First-principles data

* HfFe5 (F-43m), -1% biaxial strain in the (001) plane: DFT-PBEsol density 10.27 g/cm³, mean distance to the nearest neighbour 2.464 Å, shortest distance from Hf to its first shell of neighbours 2.753 Å, longest distance from Hf to its first shell of neighbours 2.886 Å, strain normal to the (001) plane 0.925 %
* Ti₃Ru₂Pt (P4/mmm): DFT-r2SCAN density 10.06 g/cm³, mean distance to the nearest neighbour 2.666 Å, lattice constant a 3.129 Å, lattice constant c 9.115 Å, mean distance from the Ti site to its 14 nearest neighbours 2.862 Å
* PbSnS₂ (Amm2): r²SCAN+rVV10 density 6.544 g/cm³, mean distance to the nearest neighbour 2.635 Å, lattice constant a 4.146 Å, lattice constant b 4.102 Å, lattice constant c 11.64 Å, mean distance from the S site to its first shell of neighbours 2.826 Å; vs measured: PbSnS2 (teallite, GeS type, Pnma): density = 6.501 g/cm³ (298 K, X-ray diffraction)
* CdSnCl₆ (P312): DFT-PBEsol density 3.801 g/cm³, mean distance to the nearest neighbour 2.482 Å, lattice constant a 6.222 Å, lattice constant c 5.783 Å, mean distance from the Cd site to its 6 nearest neighbours 2.637 Å
* Ga₃NSb₂ (P3m1): DFT-r2SCAN density 5.645 g/cm³, mean distance to the nearest neighbour 2.314 Å, lattice constant a 3.995 Å, lattice constant c 19.86 Å, mean distance from the Sb site to its 4 nearest neighbours 2.588 Å
* ErZnSn (P6₃/mmc): DFT-PBEsol density 8.912 g/cm³, mean distance to the nearest neighbour 2.846 Å, lattice constant a 4.621 Å, lattice constant c 7.081 Å, mean distance from the Er site to its 14 nearest neighbours 3.250 Å
* Mg₃Pd₄Pb₂ (P3̄m1): DFT-r2SCAN density 9.338 g/cm³, mean distance to the nearest neighbour 2.784 Å, lattice constant a 4.607 Å, lattice constant c 8.834 Å, mean distance from the Pb site to its 14 nearest neighbours 3.049 Å
* V₅Ta₃ (P4/mmm): DFT-r2SCAN density 10.93 g/cm³, mean distance to the nearest neighbour 2.652 Å, lattice constant a 3.107 Å, lattice constant c 12.55 Å, mean distance from the Ta site to its 8 nearest neighbours 2.743 Å
* BaCoC₂O₆ (R3̄m), alternating spin-up and spin-down (101̄0) planes: DFT-r2SCAN density 4.299 g/cm³, mean distance to the nearest neighbour 1.525 Å
* Pb₂CN₂Cl₂ (C2/m): DFT-PBEsol density 5.991 g/cm³, mean distance to the nearest neighbour 2.087 Å, lattice constant a 9.675 Å, lattice constant b 4.107 Å, lattice constant c 7.407 Å, β of the conventional cell 98.30 °
* FePt₂Ge (Fm3̄m): DFT-PBEsol density 14.94 g/cm³, mean distance to the nearest neighbour 2.656 Å, lattice constant a 6.133 Å, mean distance from the Pt site to its 8 nearest neighbours 2.656 Å
* TiNb₃Pd₁₂ (P3̄m1): DFT-r2SCAN density 10.96 g/cm³, mean distance to the nearest neighbour 2.757 Å, lattice constant a 5.523 Å, lattice constant c 9.198 Å, mean distance from the Nb site to its 12 nearest neighbours 2.781 Å
* GdRu₂GeC (Cmcm): DFT-PBEsol density 9.572 g/cm³, mean distance to the nearest neighbour 2.145 Å, lattice constant a 3.871 Å, lattice constant b 11.02 Å, lattice constant c 7.221 Å, mean distance from the Gd site to its 4 nearest neighbours 2.698 Å
* CdCr₂TiO₆ (R3): DFT-PBEsol density 5.768 g/cm³, mean distance to the nearest neighbour 1.955 Å, lattice constant a 5.124 Å, lattice constant c 13.69 Å, mean distance from the Ti site to its 6 nearest neighbours 1.984 Å
* Ga₆N₃PAs₂ (P3m1): DFT-r2SCAN density 5.435 g/cm³, mean distance to the nearest neighbour 2.099 Å, lattice constant a 3.568 Å, lattice constant c 35.53 Å
* LiNi₂As₂ (I4/mmm): DFT-r2SCAN density 6.021 g/cm³, mean distance to the nearest neighbour 2.457 Å, lattice constant a 3.905 Å, lattice constant c 9.915 Å, mean distance from the Li site to its 16 nearest neighbours 3.090 Å
* CaMnTeSO₈ (P3m1): DFT-r2SCAN density 3.659 g/cm³, mean distance to the nearest neighbour 1.746 Å, lattice constant a 5.498 Å, lattice constant c 6.634 Å, mean distance from the Mn site to its 6 nearest neighbours 2.146 Å
* Pb₄SSe₂Te (Cmme): DFT-r2SCAN density 7.871 g/cm³, mean distance to the nearest neighbour 3.068 Å, lattice constant a 8.802 Å, lattice constant b 12.48 Å, lattice constant c 8.804 Å
* Co₆NiTa₂Ti₂ (P3m1): DFT-r2SCAN density 10.34 g/cm³, mean distance to the nearest neighbour 2.395 Å, lattice constant a 4.040 Å, lattice constant c 9.884 Å, mean distance from the Ti site to its first shell of neighbours 2.542 Å
* HgZn₆S₇ (R3m): DFT-r2SCAN density 4.757 g/cm³, mean distance to the nearest neighbour 2.341 Å, lattice constant a 3.850 Å, lattice constant c 66.68 Å, mean distance from the Hg site to its 4 nearest neighbours 2.520 Å
* LiInC (P6₃/mmc): DFT-PBEsol density 5.039 g/cm³, mean distance to the nearest neighbour 2.382 Å, lattice constant a 3.745 Å, lattice constant c 7.260 Å, mean distance from the In site to its 3 nearest neighbours 2.162 Å
* Ge₂Pb₃ZnO₆ (P4mm): r²SCAN+rVV10 density 7.661 g/cm³, mean distance to the nearest neighbour 2.124 Å, lattice constant a 3.811 Å, lattice constant c 13.85 Å, mean distance from the Pb site to its 4 nearest neighbours 2.290 Å
* BeCd₆Te₇ (R3): DFT-PBEsol density 5.882 g/cm³, mean distance to the nearest neighbour 2.669 Å, lattice constant a 11.85 Å, lattice constant c 10.99 Å, mean distance from the Cd site to its 4 nearest neighbours 2.798 Å
* Sr₂Ni₃O₅ (Immm): DFT-PBEsol density 6.060 g/cm³, mean distance to the nearest neighbour 2.041 Å, lattice constant a 3.367 Å, lattice constant b 3.884 Å, lattice constant c 18.08 Å, mean distance from the Ni site to its first shell of neighbours 1.970 Å